orthorhombic Sr₂IrPdAl₄ (Amm2) by r2SCAN -> principal component of the electric field gradient at the iridium site 24.8 ×10²¹ V/m², asymmetry parameter of the electric field gradient at Ir 0.13, unsigned quadrupole coupling constant (QCC) of Ir 489 MHz, highest ν_NQR(Ir) 245 MHz
MoTe₂ monolayer covered by amorphous CaO by r2SCAN (remark: a learned potential made the glass; this method failed its lab check) -> dielectric film density 2.974 g/cc, ε∞ of the gate dielectric 3.377